Simulation summary

copper (Fm-3m), cleavage fracture on a (100) plane decorated with Rh_Cu substitutional defects, Rh areal density 3.92 nm⁻², i.e. 1 per 4 in-plane primitive cells, uncharged cell, interlayer spacing 1.79 Å at the cut by RPBE on rescaled r2SCAN geometries (remark: not checked against measurements) → change in the work of rigid separation from the pure host value, per rhodium atom 0.43 eV, σ_max of the rigid traction–separation curve (estimated at the r²SCAN peak position) 20.3 GPa, peak traction change Δσ_max/σ_max,0 relative to the pure crystal (estimated at the r²SCAN peak opening) 11.0 %